Crystal	Space group	System	Method	Remark	Result
Sc₄CdCu₂Zn	R3̄m, #166	(0001) biaxial strain, ε = +1.5%	HSE06	-	density of states within about 0.2 eV of the Fermi energy 0.576 states/eV per atom; ΔE vs. the undeformed cell 4.802 meV per atom; mean in-plane normal stress in the tension-positive convention 2.587 GPa
HfZrTiSe₆	Cm, #8	lattice parameters set to HfZrTiS₆ values	LDA	-	density of states within about 0.2 eV of the Fermi energy 0.201 states/eV per atom
Hf₅Au₃	P4/mmm, #123	[110]–[001] shear strain: +3%	PBEsol	-	density of states within about 0.2 eV of the Fermi energy 0.706 states/eV per atom; ΔE vs. the undeformed cell 3.695 meV per atom; τ 2.175 GPa
Ge₂S₃Te	P3m1, #156	lattice parameters set to Sn₂S₃Te values	rev-vdW-DF2	-	density of states within about 0.2 eV of the Fermi energy 0.405 states/eV per atom
CuFe₈Pt	Cmmm, #65	-	PBEsol	-	density of states within about 0.2 eV of the Fermi energy 0.916 states/eV per atom; spin polarisation near the Fermi level 13.22 %; largest atomic spin magnetic moment 2.518 Bohr magnetons
TiRu₂Ni₃Al₄	P4mm, #99	-	r²SCAN+rVV10	-	density of states within about 0.2 eV of the Fermi energy 0.440 states/eV per atom
Ag₃In₂	Fddd, #70	-	PBEsol	-	density of states within about 0.2 eV of the Fermi energy 0.313 states/eV per atom
Rb2CoF4	I4/mmm	-	r²SCAN	-	density of states within about 0.2 eV of the Fermi energy 0.613 states/eV per atom; spin polarisation near the Fermi level -100 %; largest atomic spin magnetic moment 2.749 Bohr magnetons
In2BiSe	R-3m	on the lattice of In2BiTe	r²SCAN	-	density of states within about 0.2 eV of the Fermi energy 0.412 states/eV per atom; average Fermi velocity 8.440 10⁵ m/s; G_VRH 10.94 GPa; Young's modulus (Voigt–Reuss–Hill average) 29.51 GPa; elastic constant C11 44.27 GPa; elastic constant C12 29.01 GPa
V₄RhPt	F4̄3m, #216	(001) biaxial strain, ε = +3.6%	revTPSS	-	density of states within about 0.2 eV of the Fermi energy 0.908 states/eV per atom
TiMnTe₄	P3̄m1, #164	-	LDA	-	density of states within about 0.2 eV of the Fermi energy 0.610 states/eV per atom; spin polarisation near the Fermi level -32.68 %; largest atomic spin magnetic moment 2.336 Bohr magnetons; magnetocrystalline anisotropy per atom (positive favours an easy axis over an easy plane) 0.272 meV per atom; uniaxial magnetocrystalline anisotropy constant K_u (positive for easy axis) 1.865 MJ/m³; orbital magnetic moment μ_L of the most magnetic species 0.053 Bohr magnetons
beta-dichromium nitride	P3̄1m, #162	-2.4% strain along [0001], no Poisson relaxation	revTPSS	-	density of states within about 0.2 eV of the Fermi energy 0.989 states/eV per atom
Mn₃Co₃Ni₂	Immm, #71	-	HSE12s	-	density of states within about 0.2 eV of the Fermi energy 0.552 states/eV per atom; spin polarisation near the Fermi level -64.81 %; largest atomic spin magnetic moment 3.814 Bohr magnetons
Ti₃IrN	Pm3̄m, #221	-	LDA (VWN)	-	density of states within about 0.2 eV of the Fermi energy 0.826 states/eV per atom
Nb₃MoRu₂	P4/mmm, #123	-	WC	doubtful: the k-mesh, or the interpolation on it, may be too coarse	density of states within about 0.2 eV of the Fermi energy 0.788 states/eV per atom
TlLiIrCl₆	P312, #149	-	LDA	-	density of states within about 0.2 eV of the Fermi energy 0.664 states/eV per atom
TaNb₉	P4/mmm, #123	(001) biaxial strain, ε = +2%	r²SCAN	doubtful: the k-mesh, or the interpolation on it, may be too coarse	density of states within about 0.2 eV of the Fermi energy 1.546 states/eV per atom
Ti2AuAl	I4/mmm	-	GW (G₀W₀@PBE)	-	density of states within about 0.2 eV of the Fermi energy 1.287 states/eV per atom; average Fermi velocity 3.099 10⁵ m/s
FeCo₅Pd	R3m, #160	-1.6% strain applied along the [112̄0] axis	PBEsol	-	density of states within about 0.2 eV of the Fermi energy 1.073 states/eV per atom; spin polarisation near the Fermi level -64.24 %; largest atomic spin magnetic moment 2.439 Bohr magnetons; ΔE vs. the undeformed cell 2.535 meV per atom; stress along the uniaxial loading direction (positive for tension) -4.594 GPa
Ag₂Cu₅	R3̄m, #166	-	r²SCAN+D4	-	density of states within about 0.2 eV of the Fermi energy 0.274 states/eV per atom; total-energy difference E − E_I4/mmm 47.78 meV per atom
FeIn₄	Im3̄m, #229	-	PBEsol+SOC	doubtful	density of states within about 0.2 eV of the Fermi energy 0.414 states/eV per atom
Y₆LuGaO	F4̄3m, #216	-	LDA	-	density of states within about 0.2 eV of the Fermi energy 0.961 states/eV per atom
Al₂Zr₂TeSe	P4mm, #99	(110) biaxial strain, ε = -1%	PBEsol	-	density of states within about 0.2 eV of the Fermi energy 0.707 states/eV per atom; ΔE vs. the undeformed cell 1.188 meV per atom; mean in-plane normal stress in the tension-positive convention -0.580 GPa
hcp ruthenium	-	-	sX-LDA	-	density of states within about 0.2 eV of the Fermi energy 0.659 states/eV per atom; average Fermi velocity 8.859 10⁵ m/s
Ca₂Pd₂Zn	Immm, #71	-	AM05	-	density of states within about 0.2 eV of the Fermi energy 0.411 states/eV per atom
ScHfIn	P4/nmm, #129	-	r²SCAN	-	density of states within about 0.2 eV of the Fermi energy 0.816 states/eV per atom
Zr2Cu2GeSiSb2	P-4m2	-	r²SCAN-L	-	density of states within about 0.2 eV of the Fermi energy 0.205 states/eV per atom
SrMg₂Au₂Si₂	R3̄m, #166	-	r²SCAN	-	density of states within about 0.2 eV of the Fermi energy 0.197 states/eV per atom
Si₄CSn₃	Pmm2, #25	(001) biaxial strain, ε = +1%	SCAN	-	density of states within about 0.2 eV of the Fermi energy 0.118 states/eV per atom
Sb₃SeS	Cmcm, #63	-	LDA	doubtful	density of states within about 0.2 eV of the Fermi energy 0.405 states/eV per atom
CaAgAs	I4₁md, #109	-	MS-PBEl	-	density of states within about 0.2 eV of the Fermi energy 0.247 states/eV per atom; total-energy difference E − E_P63mc 81.94 meV per atom
La5Bi4Sb	Immm	-	PBEsol	-	density of states within about 0.2 eV of the Fermi energy 0.153 states/eV per atom